DFT results

With r2SCAN+U+rVV10 shifted to the HSE06 gap, we obtain for Rb2MnPdBr6 in Fm-3m an α_dir(589 nm) of 17 per μm and an ideal solar cell efficiency for a 0.5 μm thick absorber with direct absorption only of 12.1 %.
Calculations on cubic NaBaHgAs in F-43m, no. 216 with r2SCAN+rVV10 shifted to the HSE06 gap yield an α_dir(589 nm) of 46 per μm and an ideal solar cell efficiency for a 0.5 μm thick absorber with direct absorption only of 25.0 %.
Calculations on Fr2UI6 in Fm-3m with r2SCAN+U shifted to the HSE06 gap yield an α_dir(589 nm) of 0.00 per μm and an ideal solar cell efficiency for a 0.5 μm thick absorber with direct absorption only of 7.2 %.
Calculations on A-site-ordered perovskite SmCu3Fe4O12 with r2SCAN+U shifted to the HSE06 gap yield an α_dir(589 nm) of 1.7 per μm and an ideal solar cell efficiency for a 0.5 μm thick absorber with direct absorption only of 20.7 %.
Calculations on cubic LiZrRhGe in F-43m, no. 216 with r2SCAN shifted to the HSE06 gap yield an α_dir(589 nm) of 0.00 per μm and an ideal solar cell efficiency for a 0.5 μm thick absorber with direct absorption only of 8.5 %.
Calculations on cubic ThCoBi in F-43m, no. 216 with r2SCAN shifted to the HSE06 gap yield an α_dir(589 nm) of 72 per μm and an ideal solar cell efficiency for a 0.5 μm thick absorber with direct absorption only of 16.2 %.
Calculations on cubic Fr2LiEuCl6 in Fm-3m, no. 225 with r2SCAN+rVV10 shifted to the HSE06 gap yield an α_dir(589 nm) of 0.00 per μm and an ideal solar cell efficiency for a 0.5 μm thick absorber with direct absorption only of 14.1 %.
With r2SCAN shifted to the HSE06 gap, we obtain for MgZn3Se4 in P-43m an α_dir(589 nm) of 0.00 per μm and an ideal solar cell efficiency for a 0.5 μm thick absorber with direct absorption only of 9.2 %.
With r2SCAN shifted to the HSE06 gap, we obtain for cubic PtSbAs in P2_13, no. 198 an α_dir(589 nm) of 50 per μm and an ideal solar cell efficiency for a 0.5 μm thick absorber with direct absorption only of 5.6 %.
With r2SCAN shifted to the HSE06 gap, we obtain for cubic Cr4SnS8 in F-43m, no. 216 an α_dir(589 nm) of 15 per μm and an ideal solar cell efficiency for a 0.5 μm thick absorber with direct absorption only of 25.7 %.
With r2SCAN shifted to the HSE06 gap, we obtain for cubic LiNbIrIn in F-43m, no. 216 an α_dir(589 nm) of 74 per μm and an ideal solar cell efficiency for a 0.5 μm thick absorber with direct absorption only of 18.2 %.
With r2SCAN+U shifted to the HSE06 gap, we obtain for pyrochlore Gd2Mn2O7 an α_dir(589 nm) of 0.00 per μm and an ideal solar cell efficiency for a 0.5 μm thick absorber with direct absorption only of 9.3 %.
With r2SCAN+U+rVV10 shifted to the HSE06 gap, we obtain for triclinic GaCrF3 in P-1, no. 2 an α_dir(589 nm) of 0.00 per μm and an ideal solar cell efficiency for a 0.5 μm thick absorber with direct absorption only of 17.3 %.
Calculations on cubic ScRhZn4 in F-43m, no. 216 with r2SCAN shifted to the HSE06 gap yield an α_dir(589 nm) of 83 per μm and an ideal solar cell efficiency for a 0.5 μm thick absorber with direct absorption only of 13.2 %.
Calculations on cubic Fr2AgAsI6 in Fm-3m, no. 225 with r2SCAN+rVV10 shifted to the HSE06 gap yield an α_dir(589 nm) of 19 per μm and an ideal solar cell efficiency for a 0.5 μm thick absorber with direct absorption only of 9.1 %.
With r2SCAN shifted to the HSE06 gap, we obtain for Tb3DyN4 in Pm-3m an α_dir(589 nm) of 22 per μm and an ideal solar cell efficiency for a 0.5 μm thick absorber with direct absorption only of 21.8 %.
With r2SCAN shifted to the HSE06 gap, we obtain for cubic Ru2HfSi in Fm-3m, no. 225 an α_dir(589 nm) of 36 per μm and an ideal solar cell efficiency for a 0.5 μm thick absorber with direct absorption only of 26.5 %.
With r2SCAN shifted to the HSE06 gap, we obtain for type-I clathrate Si in Pm-3n, no. 223 an α_dir(589 nm) of 0.0074 per μm and an ideal solar cell efficiency for a 0.5 μm thick absorber with direct absorption only of 9.5 %.
With r2SCAN shifted to the HSE06 gap, we obtain for cubic ordered In0.25Al0.75P in P-43m, no. 215 an α_dir(589 nm) of 0.00 per μm and an ideal solar cell efficiency for a 0.5 μm thick absorber with direct absorption only of 9.2 %.
With r2SCAN shifted to the HSE06 gap+SOC, we obtain for cubic Rb3Bi in Fm-3m an α_dir(589 nm) of 27 per μm and an ideal solar cell efficiency for a 0.5 μm thick absorber with direct absorption only of 3.2 %.
Calculations on Ca8N4S in F-43m with r2SCAN shifted to the HSE06 gap yield an α_dir(589 nm) of 36 per μm and an ideal solar cell efficiency for a 0.5 μm thick absorber with direct absorption only of 33.1 %.
With r2SCAN+rVV10 shifted to the HSE06 gap, we obtain for cubic Tl3NbSe4 in I-43m, no. 217 an α_dir(589 nm) of 0.00 per μm and an ideal solar cell efficiency for a 0.5 μm thick absorber with direct absorption only of 10.1 %.
With r2SCAN shifted to the HSE06 gap, we obtain for cubic Ra2YOsO6 in Fm-3m, no. 225 an α_dir(589 nm) of 0.00 per μm and an ideal solar cell efficiency for a 0.5 μm thick absorber with direct absorption only of 7.6 %.
With r2SCAN+rVV10 shifted to the HSE06 gap, we obtain for cubic GaNb4Te4Se4 in F-43m, no. 216 an α_dir(589 nm) of 18 per μm and an ideal solar cell efficiency for a 0.5 μm thick absorber with direct absorption only of 22.2 %.
Calculations on cubic La3Au3Sb4 in I-43d, no. 220 with r2SCAN+rVV10 shifted to the HSE06 gap yield an α_dir(589 nm) of 64 per μm and an ideal solar cell efficiency for a 0.5 μm thick absorber with direct absorption only of 24.2 %.
With r2SCAN shifted to the HSE06 gap+SOC, we obtain for cubic PoO2 in Fm-3m, no. 225 an α_dir(589 nm) of 0.00 per μm and an ideal solar cell efficiency for a 0.5 μm thick absorber with direct absorption only of 0.2 %.
Calculations on cubic perovskite RbPbCl3 in Pm-3m with r2SCAN shifted to the HSE06 gap+SOC yield an α_dir(589 nm) of 2.7 per μm and an ideal solar cell efficiency for a 0.5 μm thick absorber with direct absorption only of 28.1 %.
Calculations on cubic Lu2MnSe4 in Fd-3m, no. 227 with r2SCAN+rVV10 shifted to the HSE06 gap yield an α_dir(589 nm) of 0.00 per μm and an ideal solar cell efficiency for a 0.5 μm thick absorber with direct absorption only of 7.7 %.
Calculations on Ca3PN in Pm-3m with r2SCAN shifted to the HSE06 gap yield an α_dir(589 nm) of 3.2 per μm and an ideal solar cell efficiency for a 0.5 μm thick absorber with direct absorption only of 27.5 %.
Calculations on cubic Cs2AgVBr6 in Fm-3m, no. 225 with r2SCAN+U+rVV10 shifted to the HSE06 gap yield an α_dir(589 nm) of 0.00 per μm and an ideal solar cell efficiency for a 0.5 μm thick absorber with direct absorption only of 10.5 %.
With r2SCAN shifted to the HSE06 gap+SOC, we obtain for cubic AgAt in F-43m, no. 216 an α_dir(589 nm) of 8.5 per μm and an ideal solar cell efficiency for a 0.5 μm thick absorber with direct absorption only of 23.5 %.
With r2SCAN shifted to the HSE06 gap+SOC, we obtain for cubic BaSrAgBi in F-43m, no. 216 an α_dir(589 nm) of 46 per μm and an ideal solar cell efficiency for a 0.5 μm thick absorber with direct absorption only of 0.7 %.